formula & symmetry & case & method & result \\
\hline
MnRuO$_{3}$ & R-3, rhombohedral & double counting: fixed, kelvin: 600 & PBEsol+DMFT at 600 K with a fixed double counting, paramagnetic & charge gap of the paramagnetic DMFT solution 0.0 eV; largest persistent on-site moment along one axis in the paramagnetic DMFT solution 4.6 Bohr magnetons; maximum instantaneous local moment along a single axis (DMFT) 4.65 Bohr magnetons \\
Ca3ScBN4 & C2/m & - & TASK & computed min. direct gap minus E$_{g}$ (TASK mGGA) 0.04 eV \\
CsWF$_{7}$ & R3, rhombohedral & - & HSE06 & computed E$_{g}$ 6.4 eV \\
VSbO$_{4}$ & Cmcm, orthorhombic & - & r2SCAN+U & E$_{f}$ -1.9 eV/atom \\
ReIr & Pmma & - & r2SCAN & mass density 21.98 g/cc; E$_{coh}$ 7.65 eV/atom; D(E$_{F}$) 0.45 per eV per atom \\
Na$_{2}$Ba$_{2}$V$_{3}$F$_{12}$ & R3, rhombohedral & - & r2SCAN+U & average volume per atom 16 A^3/atom \\
Li5CrCl8 & Cmmm & - & r2SCAN+U & E$_{f}$ -1.9 eV/atom \\
LaSbTe & Pnma, orthorhombic & - & HSE06 & computed E$_{g}$ 0.4 eV \\